DFT results

When a free-standing (100) film of 8 cation layers cut from tetragonal (P42/nmc) ZrO2 (indexed on a 3.6 × 3.6 × 5.2 Å cell, with 1 × (O replaced by 2 F) on each face per 37 Å² cell) is calculated with one-shot HSE06 on r2SCAN+rVV10 orbitals and geometries (remark: not checked against measurements; it may have no barrier to the lower form; only metastable; the k-mesh can miss a band edge), the ionisation potential averaged over the two faces is 8.93 eV, the electron affinity referenced to the mean vacuum level of the two surfaces is 3.13 eV and the computed band gap E$_{g}$ (counting any surface states) is 5.80 eV.